Simulation summary

According to r2SCAN meta-GGA, Mn$_{2}$Ni (Pnma, orthorhombic) has a bulk modulus of 114 GPa.